Calculated properties

According to DFT-r2SCAN, an O atom (bonded to 2 In and 2 Zn; 2.67 Å from the defect) at an O vacancy holding two H (charge 0; as two H on metals; the missing O was bonded to 2 In and 1 Zn; nearest metals Zn at 1.9 Å, In at 2.0 Å, In at 2.1 Å, In at 3.1 Å and In at 3.4 Å) in amorphous indium-zinc oxide (1:1 In:Zn) (remark: not checked against measurements; a learned potential made the glass; includes a lasting rearrangement of the glass; with the core hole its sign may differ) has an initial-state O 1s binding-energy shift (relative to its element's mean in the defect-free film) of 0.15 eV and an initial-state O 1s binding-energy shift (relative to the same atom without the defect) of -0.02 eV.

According to r2SCAN ΔSCF on r2SCAN+rVV10 geometries, a C atom (bonded to 3 H and N; one of 4 alike) of intact adsorbed SiMe2(NMe2)2 on (111)-oriented CoSi₂ with a bare surface ending in the atomic planes Si, Co, Si (coverage 0.91 per nm²) (remark: not checked against measurements) has an initial-state part of the C 1s shift (relative to C bonded to 3 H and N in gaseous SiMe2(NMe2)2, after adding the adsorbate-free surface's work function) of 2.31 eV.

At the rev-vdW-DF2 on r2SCAN+rVV10 geometries level, the reaction Si-CH3 + HCl → Si-Cl + CH4 of one molecule with one Si-CH3 bond in amorphous organosilicate dielectric (SiCOH) averaging 0.67 methyl groups per silicon atom (simulated as Si₂₇C₁₈O₄₅H₅₄) (at one 1.85 Å bond picked for a low product, with the attacked Si bonded to 3 O and 1 C, and the leaving C to 3 H and 1 Si at angles of 111°, 111° and 111° to the bond) (remark: not checked against measurements; the glass is a bond-switching model) shows an energy of the molecule beside the bond before it reacts (relative to the free gas and the empty glass) of -0.22 eV.

At the B3LYP-D4/C-PCM level, the intermediate in the aqueous cleavage of the Si-O bond of Si(CH3)3-OSiH3 (a cluster model of a low-k organosilicate) by water (helped by ethylenediamine) (3 further explicit waters, etchant at 1 mol/L, associative path; at this point: adduct) shows a Si-O distance (bond to the leaving group) of 1.917 Å.

At the DLPNO-CCSD(T)/CBS//B3LYP-D4 plus ωB97M-V/SMD solvation level, the reaction of F⁻ with the SiH₂(SiH₃)–Br cluster model of halogen-etched Si that breaks the Si–Br bond in water (3 further explicit waters, etchant at 1 mol/L, associative path) (remark: this method missed its lab check; no saddle was found, so a constrained structure stands in for it) shows a Gibbs energy of the first transition state relative to the separated reactants (Si-F forms, 25 °C) of 33.8 kJ/mol and a Gibbs energy of the second transition state relative to the separated reactants (Si-Br breaks, 25 °C) of -9.8 kJ/mol.

At the DFT-HSE06 level, the point defect Ge_Al in Al₇N₈Sc [Cm] (an ordered alloy, on the 2a site with 4 N neighbours at a mean 1.91 Å, with the pure elements as reservoirs) (remark: not checked against measurements) shows a formation energy with Fermi level in mid gap of 2.75 eV, a most stable charge with Fermi level in mid gap of 1 e, a formation energy with Fermi level at valence band top (charge +1) of 0.06 eV, a formation energy with Fermi level at valence band top (charge -1) of 8.91 eV and a formation energy with Fermi level at valence band top (charge -3) of 19.52 eV.

At the CCSD(T)//ωB97X-D3(BJ) level, the gas-phase ion-pair formation e⁻ + NEt2 → CH3CH2NCH2⁺ + CH3⁻ + e⁻ (parent molecule: diethylaminyl radical) (remark: not checked against measurements) shows a thermochemical threshold energy at 0 K of 9.84 eV.

According to r2SCAN+rVV10, Ru single atom on defective free-standing 1H-MoS₂ monolayer with one missing Mo atom (remark: this method missed its lab check) has a binding energy (at its deepest site, against the free atom, positive if bound) of 11.20 eV, an energy relative to the free atom (at the transition state for passing through) of -5.89 eV, an energy relative to bulk Ru (at its deepest site) of -4.53 eV, an energy relative to bulk Ru (at the transition state for passing through) of 0.78 eV, an energy relative to an adatom on the pristine sheet (at its deepest site) of -8.35 eV and an energy relative to an adatom on the pristine sheet (at the transition state for passing through) of -3.04 eV.

At the rev-vdW-DF2 level, Ru(cyclo[CCHCHCHCH]) adsorbed on Ru(0001) precovered with 3.9 CN per nm² (1.02 nm² cell) shows a net Bader charge on the adsorbate of 0.41 e, a work function change on adsorption of -1.21 eV and a highest harmonic wavenumber of the adsorbate of 3158 cm-1.

According to HSE06 on r2SCAN+rVV10 geometries, the 180° domain wall on the (31-40) plane in wurtzite AlN (an IDB* with a kink every 3½ cells, whose step moves those kinks, at +3% biaxial strain across the polar axis) (remark: not checked against measurements) has a wall energy of 236.7 mJ/m² and a barrier for the whole wall to move one step of 105.0 mJ/m².

At the DFT-HSE06 level, interstitial C in YAG (Y3Al5O12) [Ia-3d] (remark: a lower state may be missing; the host's gap may be too narrow; this method missed its lab check) shows a transition level above valence band (+4/+2) of 2.84 eV, a transition level below conduction band (+4/+2) of 3.46 eV, a transition level above valence band (+2/+1) of 3.54 eV, a transition level below conduction band (+2/+1) of 2.76 eV, a transition level above valence band (+1/0) of 4.03 eV and a transition level below conduction band (+1/0) of 2.26 eV.

At the DFT-PBEsol level, InSb (indium antimonide) [F-43m] (in tension along [110], other stresses relaxed) shows a true tensile stress (at 15% tensile strain) of 5.74 GPa, a true tensile stress (at 17.5% tensile strain) of 5.91 GPa, a true tensile stress (at 18.1% tensile strain) of 5.90 GPa, a true tensile stress (at 18.8% tensile strain) of 5.89 GPa, a true tensile stress (at 19.4% tensile strain) of 5.79 GPa and a true tensile stress (at 20% tensile strain) of 5.57 GPa.